According to DFT-r2SCAN, La3NiAl3Ge2 [P-62m] has a formation energy of -0.72 eV atom⁻¹. According to vdW-DF-C09, MgCu4P2 [P4_2/mnm] (remark: doubtful: it includes the strain energy of another functional's geometry) has a formation energy of -0.19 eV atom⁻¹. According to DFT-HSE06, Mg2Cd4TeSe5 [P1] has a formation energy of -0.92 eV atom⁻¹. According to SCAN+rVV10, AtCl3 [Cmc2_1] has a formation energy of -0.57 eV atom⁻¹. According to DFT-r2SCAN, Ag12SiGeS2O16 [I-4m2] has a formation energy of -1.00 eV atom⁻¹. According to MACE-MPA-0 (machine-learned potential), Al2SiO5 [Pnnm] has a formation energy of -3.11 eV atom⁻¹. When it is measured, the formation enthalpy is -2576.8 kJ/mol (andalusite, 298.15 K). At the DFT-HSE06 level, CdSn7O8 [Pmm2] (remark: doubtful: it includes the strain energy of another functional's geometry) shows a formation energy of -1.15 eV atom⁻¹. According to DFT (LDA), Y6Au5Sn [Cmmm] (remark: doubtful: it includes the strain energy of another functional's geometry) has a formation energy of -0.88 eV atom⁻¹. At the MACE-MPA-0 (machine-learned potential) level, Sc3PtZn3Si2 [P-62m] shows a formation energy of -0.74 eV atom⁻¹. According to rVV10, ZrMoGe [Pnma] (remark: doubtful: it includes the strain energy of another functional's geometry) has a formation energy of -0.52 eV atom⁻¹. At the DFT (LDA) level, InAlPAs [Pmm2] (remark: doubtful: it includes the strain energy of another functional's geometry) shows a formation energy of -0.35 eV atom⁻¹. According to MACE-MPA-0 (machine-learned potential), Ag2SbTe2Se [Cmc21] has a formation energy of -0.09 eV atom⁻¹.